We ran r2SCAN on the 99Ru Mössbauer effect in SrVRuAs$_{2}$ (I-4m2, No. 119) and found that its isomer shift at Ru nuclei with respect to a metallic Ru absorber is -0.45 mm/s, its quadrupolar coupling constant at the Ru nucleus is 0.31 mm/s, its principal component of the electric field gradient at the ruthenium site is 4.00 ×10²¹ V/m² and its Ru-site field-gradient asymmetry parameter is 0.34. We ran r2SCAN on the 99Ru Mössbauer spectrum of YRu2SiP (I4mm) and found that its isomer shift at Ru nuclei with respect to a metallic Ru absorber is -0.35 mm/s, its quadrupolar coupling constant at the Ru nucleus is 0.20 mm/s, its principal component of the electric field gradient at the ruthenium site is 2.58 ×10²¹ V/m² and its Ru-site field-gradient asymmetry parameter is 0.53. When the 99Ru Mössbauer spectrum of RuZn4 (I4/m) is calculated with r2SCAN, the isomer shift at Ru nuclei with respect to a metallic Ru absorber is -0.54 mm/s, the quadrupolar coupling constant at the Ru nucleus is 0.55 mm/s, the principal component of the electric field gradient at the ruthenium site is 7.08 ×10²¹ V/m² and the Ru-site field-gradient asymmetry parameter is 0.00. We ran r2SCAN on the 99Ru Mössbauer effect in PdGeRuO$_{6}$ (P4$_{2}$nm, No. 102) and found that its isomer shift at Ru nuclei with respect to a metallic Ru absorber is -0.17 mm/s, its quadrupolar coupling constant at the Ru nucleus is 1.17 mm/s, its principal component of the electric field gradient at the ruthenium site is 15.1 ×10²¹ V/m² and its Ru-site field-gradient asymmetry parameter is 0.09. When the 99Ru Mössbauer effect in Y$_{2}$Ru$_{2}$B$_{2}$C (C2/m, No. 12) is calculated with r2SCAN, the isomer shift at Ru nuclei with respect to a metallic Ru absorber is 0.08 mm/s, the quadrupolar coupling constant at the Ru nucleus is -0.20 mm/s, the principal component of the electric field gradient at the ruthenium site is -2.54 ×10²¹ V/m² and the Ru-site field-gradient asymmetry parameter is 0.33. We ran r2SCAN on the 99Ru Mössbauer spectrum of MnRuGe (P-62m) and found that its isomer shift at Ru nuclei with respect to a metallic Ru absorber is -0.50 mm/s, its quadrupolar coupling constant at the Ru nucleus is -0.28 mm/s, its principal component of the electric field gradient at the ruthenium site is -3.59 ×10²¹ V/m² and its Ru-site field-gradient asymmetry parameter is 0.12. We ran r2SCAN on the 99Ru Mössbauer spectrum of MgRuAs (Pnma) and found that its isomer shift at Ru nuclei with respect to a metallic Ru absorber is -0.51 mm/s, its quadrupolar coupling constant at the Ru nucleus is -0.21 mm/s, its principal component of the electric field gradient at the ruthenium site is -2.70 ×10²¹ V/m² and its Ru-site field-gradient asymmetry parameter is 0.54. When the 99Ru Mössbauer spectrum of FrRu(SO4)2 (C2/m) is calculated with r2SCAN, the isomer shift at Ru nuclei with respect to a metallic Ru absorber is -0.73 mm/s, the quadrupolar coupling constant at the Ru nucleus is -1.30 mm/s, the principal component of the electric field gradient at the ruthenium site is -16.7 ×10²¹ V/m² and the Ru-site field-gradient asymmetry parameter is 0.62. When the 99Ru Mössbauer effect in Y$_{2}$MoRu$_{3}$ (R-3m, No. 166) is calculated with r2SCAN, the isomer shift at Ru nuclei with respect to a metallic Ru absorber is 0.10 mm/s, the quadrupolar coupling constant at the Ru nucleus is 0.40 mm/s, the principal component of the electric field gradient at the ruthenium site is 5.18 ×10²¹ V/m² and the Ru-site field-gradient asymmetry parameter is 0.16. When the 99Ru Mössbauer effect in Cs$_{2}$K$_{2}$RuO$_{4}$ (C2/m, No. 12) is calculated with r2SCAN, the isomer shift at Ru nuclei with respect to a metallic Ru absorber is 0.36 mm/s, the quadrupolar coupling constant at the Ru nucleus is 0.07 mm/s, the principal component of the electric field gradient at the ruthenium site is 0.95 ×10²¹ V/m² and the Ru-site field-gradient asymmetry parameter is 0.99. When the 99Ru Mössbauer effect in Y$_{4}$RuAl (C2/c, No. 15) is calculated with r2SCAN, the isomer shift at Ru nuclei with respect to a metallic Ru absorber is 0.19 mm/s, the quadrupolar coupling constant at the Ru nucleus is -1.08 mm/s, the principal component of the electric field gradient at the ruthenium site is -13.9 ×10²¹ V/m² and the Ru-site field-gradient asymmetry parameter is 0.23. When the 99Ru Mössbauer effect in Ca$_{4}$Pu$_{3}$RuN$_{8}$ (R-3m, No. 166) is calculated with r2SCAN, the isomer shift at Ru nuclei with respect to a metallic Ru absorber is -0.70 mm/s, the quadrupolar coupling constant at the Ru nucleus is -0.61 mm/s, the principal component of the electric field gradient at the ruthenium site is -7.81 ×10²¹ V/m² and the Ru-site field-gradient asymmetry parameter is 0.00. When the 99Ru Mössbauer effect in RuGe (Pm-3m, No. 221) is calculated with r2SCAN, the isomer shift at Ru nuclei with respect to a metallic Ru absorber is -0.65 mm/s and the quadrupolar coupling constant at the Ru nucleus is 0.00 mm/s. We ran r2SCAN on the 99Ru Mössbauer spectrum of Sr2RuGa6 (P-3m1) and found that its isomer shift at Ru nuclei with respect to a metallic Ru absorber is -0.40 mm/s, its quadrupolar coupling constant at the Ru nucleus is -0.05 mm/s, its principal component of the electric field gradient at the ruthenium site is -0.62 ×10²¹ V/m² and its Ru-site field-gradient asymmetry parameter is 0.00. We ran r2SCAN on the 99Ru Mössbauer spectrum of Y3MgRuIr2Zn2 (Amm2) and found that its isomer shift at Ru nuclei with respect to a metallic Ru absorber is -0.21 mm/s, its quadrupolar coupling constant at the Ru nucleus is -0.32 mm/s, its principal component of the electric field gradient at the ruthenium site is -4.17 ×10²¹ V/m² and its Ru-site field-gradient asymmetry parameter is 0.42. We ran r2SCAN on the 99Ru Mössbauer effect in VNiRuGe (I-4m2, No. 119) and found that its isomer shift at Ru nuclei with respect to a metallic Ru absorber is -0.27 mm/s, its quadrupolar coupling constant at the Ru nucleus is -0.02 mm/s, its principal component of the electric field gradient at the ruthenium site is -0.32 ×10²¹ V/m² and its Ru-site field-gradient asymmetry parameter is 0.00. When the 99Ru Mössbauer effect in Hf$_{6}$RuN (P-1, No. 2) is calculated with r2SCAN, the isomer shift at Ru nuclei with respect to a metallic Ru absorber is 0.08 mm/s, the quadrupolar coupling constant at the Ru nucleus is 1.05 mm/s, the principal component of the electric field gradient at the ruthenium site is 13.6 ×10²¹ V/m² and the Ru-site field-gradient asymmetry parameter is 0.11. We ran r2SCAN on the 99Ru Mössbauer effect in CeNiRuGe$_{2}$ (P4/nmm, No. 129) and found that its isomer shift at Ru nuclei with respect to a metallic Ru absorber is -0.37 mm/s, its quadrupolar coupling constant at the Ru nucleus is 0.64 mm/s, its principal component of the electric field gradient at the ruthenium site is 8.31 ×10²¹ V/m² and its Ru-site field-gradient asymmetry parameter is 0.00. We ran r2SCAN on the 99Ru Mössbauer spectrum of Sc2RuSnC (P4/mmm) and found that its isomer shift at Ru nuclei with respect to a metallic Ru absorber is -0.29 mm/s, its quadrupolar coupling constant at the Ru nucleus is -1.29 mm/s, its principal component of the electric field gradient at the ruthenium site is -16.6 ×10²¹ V/m² and its Ru-site field-gradient asymmetry parameter is 0.00. We ran r2SCAN on the 99Ru Mössbauer spectrum of calcium ruthenium fluoride (Ca2RuF8) (C2/m) and found that its isomer shift at Ru nuclei with respect to a metallic Ru absorber is -0.33 mm/s, its quadrupolar coupling constant at the Ru nucleus is 1.21 mm/s, its principal component of the electric field gradient at the ruthenium site is 15.6 ×10²¹ V/m² and its Ru-site field-gradient asymmetry parameter is 0.06. We ran r2SCAN on the 99Ru Mössbauer effect in FeRuIrGa (F-43m, No. 216) and found that its isomer shift at Ru nuclei with respect to a metallic Ru absorber is -0.53 mm/s and its quadrupolar coupling constant at the Ru nucleus is 0.00 mm/s. We ran r2SCAN on the 99Ru Mössbauer effect in WCrRuPt (Pmmm, No. 47) and found that its isomer shift at Ru nuclei with respect to a metallic Ru absorber is -0.05 mm/s, its quadrupolar coupling constant at the Ru nucleus is 0.13 mm/s, its principal component of the electric field gradient at the ruthenium site is 1.68 ×10²¹ V/m² and its Ru-site field-gradient asymmetry parameter is 0.50. When the 99Ru Mössbauer effect in Ru$_{2}$FeAl (P4/mmm, No. 123) is calculated with r2SCAN, the isomer shift at Ru nuclei with respect to a metallic Ru absorber is -0.26 mm/s. We ran r2SCAN on the 99Ru Mössbauer spectrum of La2RuRh3P4 (P-4m2) and found that its isomer shift at Ru nuclei with respect to a metallic Ru absorber is -0.52 mm/s, its quadrupolar coupling constant at the Ru nucleus is -0.42 mm/s, its principal component of the electric field gradient at the ruthenium site is -5.39 ×10²¹ V/m² and its Ru-site field-gradient asymmetry parameter is 0.00. We ran r2SCAN on the 99Ru Mössbauer spectrum of Sc4RuTe (P21/m) and found that its isomer shift at Ru nuclei with respect to a metallic Ru absorber is 0.15 mm/s, its quadrupolar coupling constant at the Ru nucleus is 0.83 mm/s, its principal component of the electric field gradient at the ruthenium site is 10.7 ×10²¹ V/m² and its Ru-site field-gradient asymmetry parameter is 0.35. When the 99Ru Mössbauer effect in Ta$_{2}$NbRu (Fm-3m, No. 225) is calculated with r2SCAN, the isomer shift at Ru nuclei with respect to a metallic Ru absorber is 0.04 mm/s and the quadrupolar coupling constant at the Ru nucleus is 0.00 mm/s. When the 99Ru Mössbauer effect in SrRuO$_{3}$ (P2$_{1}$/m, No. 11) is calculated with r2SCAN, the isomer shift at Ru nuclei with respect to a metallic Ru absorber is -0.25 mm/s, the quadrupolar coupling constant at the Ru nucleus is 0.33 mm/s, the principal component of the electric field gradient at the ruthenium site is 4.27 ×10²¹ V/m² and the Ru-site field-gradient asymmetry parameter is 0.24. When the 99Ru Mössbauer effect in La$_{2}$RuN$_{3}$ (Immm, No. 71) is calculated with r2SCAN, the isomer shift at Ru nuclei with respect to a metallic Ru absorber is 0.01 mm/s, the quadrupolar coupling constant at the Ru nucleus is 1.23 mm/s, the principal component of the electric field gradient at the ruthenium site is 15.9 ×10²¹ V/m² and the Ru-site field-gradient asymmetry parameter is 0.57. We ran r2SCAN on the 99Ru Mössbauer effect in TiVRuAl (F-43m, No. 216) and found that its isomer shift at Ru nuclei with respect to a metallic Ru absorber is -0.13 mm/s and its quadrupolar coupling constant at the Ru nucleus is 0.00 mm/s. We ran r2SCAN on the 99Ru Mössbauer effect in BaRuIrP$_{2}$ (I-4m2, No. 119) and found that its isomer shift at Ru nuclei with respect to a metallic Ru absorber is -0.44 mm/s, its quadrupolar coupling constant at the Ru nucleus is 0.11 mm/s, its principal component of the electric field gradient at the ruthenium site is 1.42 ×10²¹ V/m² and its Ru-site field-gradient asymmetry parameter is 0.00. When the 99Ru Mössbauer effect in RuPtGaAl (Pmmm, No. 47) is calculated with r2SCAN, the isomer shift at Ru nuclei with respect to a metallic Ru absorber is -0.64 mm/s, the quadrupolar coupling constant at the Ru nucleus is 0.22 mm/s, the principal component of the electric field gradient at the ruthenium site is 2.84 ×10²¹ V/m² and the Ru-site field-gradient asymmetry parameter is 0.07. We ran r2SCAN on the 99Ru Mössbauer effect in Mn$_{5}$Ru (C2/m, No. 12) and found that its isomer shift at Ru nuclei with respect to a metallic Ru absorber is -0.15 mm/s, its quadrupolar coupling constant at the Ru nucleus is 0.15 mm/s, its principal component of the electric field gradient at the ruthenium site is 1.98 ×10²¹ V/m² and its Ru-site field-gradient asymmetry parameter is 0.50.